Simulation summary

Pb2HfSnO6 [P4/mmm] by DD-r²SCANH → calculated minimum direct band gap 4.025 eV
LiTaI6 [C2/m] by DFT-LDA → calculated minimum direct band gap 0.765 eV
YScO3 [Pnma], -2% uniaxial strain along [001] by HSE06 hybrid DFT → calculated minimum direct band gap 6.419 eV, median energy of optical excitations 10.34 eV
C6H14O5 [C2], at 1.5 GPa by rVV10 → calculated minimum direct band gap 5.900 eV
LaInHgS3 [Cmcm], uniaxial strain ∥ [100]: +1% by optB88-vdW → calculated minimum direct band gap 1.108 eV
CS2 [P42/mnm], pressure: 4 GPa by r²SCAN+D3(BJ) → calculated minimum direct band gap 2.525 eV
CsVBr6 [F-43m] by B3PW91 → calculated minimum direct band gap 1.736 eV
cubic BaTiO3 [Pm-3m], +1.5% shear strain between [001] and [110] by LDA+SOC → calculated minimum direct band gap 1.725 eV; vs expt.: unstrained BaTiO3 (Pm-3m): band gap = 3.41 eV (thermal gap from high-temperature equilibrium conductivity (above 600 C), conductivity minimum vs PO2)
MgSc2GeN4 [I-42m] by DD-PBE0 → calculated minimum direct band gap 4.438 eV
Ba3SrGe2O8 [Amm2] by DFT (PBEsol) → calculated minimum direct band gap 2.678 eV
FeC4O4 [Ibam], +2% uniaxial strain along [100], other dimensions held by optB88-vdW → calculated minimum direct band gap 2.160 eV
Ca3HfZrO7 [I4mm] by r2SCAN meta-GGA → calculated minimum direct band gap 4.112 eV